Simulation summary

crystal & symmetry & system & functional & remark & result & experiment \\
\hline
LiVPO & Pmma, no. 51 & - & PET-OMat-S (machine-learned potential) & doubtful: it relaxed to a cell whose proportions differ from the given one's by over 8% & bulk modulus B0 65 GPa & - \\
NiPd5Si3 & I-4m2, no. 119 & - & PET-OMat-S (machine-learned potential) & - & bulk modulus B0 155 GPa & - \\
K2TlPO4 & Imm2 & -1.5% biaxial strain in the (001) plane & MACE-MPA-0 (machine-learned potential) & - & average volume per atom 17.8 Å3/atom & - \\
Ta2NbVO10 & Cm & - & DFT-HSE06 & - & calculated E_gap 2.50 eV & - \\
SnS2 & Fd-3m & - & DFT-HSE06 & - & calculated E_gap 2.06 eV & SnS2 (berndtite, P-3m1): band gap 2.1 eV \\
ZrMo3S8 & Imm2, no. 44 & under biaxial strain of +2% in the (010) plane & r²SCAN+rVV10 & doubtful: the average over energy may be far from the value at the Fermi level itself, and can even change the other way & density of states N(E) averaged over approximately EF ± 0.4 eV 0.286 states/eV per atom & - \\
beta-oxygen (O) & - & under biaxial strain of -1% in the (0001) plane & DFT (LDA) & - & magnetic moment 1.00 Bohr magnetons per atom & - \\
SrMg5Se6 & C2/m, no. 12 & - & DFT-r2SCAN & - & average volume per atom 22.2 Å3/atom & - \\
SrPdAgAsSb & P4/nmm, no. 129 & - & r²SCAN+SOC & - & formation energy per atom -0.63 eV per atom & - \\
SnGeSb & P-3m1, no. 164 & - & PET-MAD-S 1.6 (machine-learned potential) & without LO-TO splitting & maximum zone-center phonon frequency (no LO-TO splitting) 238 cm^-1 & - \\
Ni2Mo2Si3Ge & P4mm, no. 99 & - & DFT-r2SCAN & - & density of states N(E) averaged over approximately EF ± 0.2 eV 0.682 states/eV per atom & - \\
Sc2GaAlN4 & Cm & - & DFT-PBEsol & - & calculated E_gap 0.91 eV & - \\